clean (10-10) surface of AlN, surface Al atom (bonded to 3 N, and to O of the adsorbate; level with the adsorbate-free surface's top heavy atom) beside intact adsorbed acetic acid, coverage 1.08 per nm² by r2SCAN+rVV10 (remark: at best metastable, as a reacted form is lower) => shortest bond length Al-N 1.87 Å, longest bond length Al-N 1.93 Å, bond length Al-O (to the adsorbate) 1.76 Å